Computed values

Calculations on Ti₅C₃As₂ (R3̄m) (face: (0 0 1), rich: As) with r2SCAN yield a surface energy of the lowest termination of (001) at the As-rich limit of 0.85 J/m² and a work function of the lowest termination of (001) at the As-rich limit of 5.61 eV.